compound, symmetry, case, method, remark, surface energy [J/m²]
PdCoSb2, P-3m1, "(10-10)-oriented surface, d_slab = 6.8 Å", HISS, doubtful: it includes the strain energy of another functional's geometry, 1.02
SnScBa, P4/nmm, "(1 0 0)-oriented surface, d_slab = 7.4 Å", DFT-HSE06, doubtful: it includes the strain energy of another functional's geometry, 0.79
Ti5GeSb2, I4/mcm, "(101) surface, 6.9 Å film", PET-OMat-S (machine-learned potential), -, 1.39
Pd4InSb3, Imm2, "(0 1 0)-oriented surface, d_slab = 16.8 Å", DFT-HSE06, doubtful: it includes the strain energy of another functional's geometry, 1.07
BiAsS3, Pnma, "(010) surface, 3.8 Å film", DFT-PBEsol, -, 0.19
ordered Mg0.5Hg0.5S, Cm, "(0 1 0)-oriented surface, d_slab = 5.7 Å", DFT-PBEsol, -, 0.37
RuTi3, Immm, "(0 1 0)-oriented surface, d_slab = 6.7 Å", DFT-HSE06, doubtful: it includes the strain energy of another functional's geometry, 2.36
Ni2PdCo, I-4m2, "(1 0 0)-oriented surface, d_slab = 3.6 Å", DFT-PBEsol, -, 2.32
TiMo2, I4/mmm, "(110) surface, 11.0 Å film", MACE-MPA-0 (machine-learned potential), -, 2.58
HfIn2O5, Cmcm, "(0 0 1)-oriented surface, d_slab = 5.4 Å", DFT-r2SCAN, -, 1.32
Sc2Pd2Ag, P4/mbm, "(100) surface, 3.7 Å film", PET-OMAD-S (machine-learned potential), -, 1.50
AlY2, Pnma, "(0 1 0)-oriented surface, d_slab = 7.6 Å", BEEF-vdW, -, 1.22
Zn2Au2MgBa, P-3m1, "(10-10)-oriented surface, d_slab = 7.8 Å", PET-OMAD-S (machine-learned potential), -, 0.74
Ag2Sn, I4/mmm, "(100) surface, 3.6 Å film", DFT-PBEsol, -, 0.81
MoSc5N6, C2/m, "(0 1 0)-oriented surface, d_slab = 9.3 Å", DFT-PBEsol, -, 2.69
ordered Mg2Si0.25Sn0.75, Pm-3m, "(1 1 1)-oriented surface, d_slab = 7.7 Å", DFT-r2SCAN, -, 0.54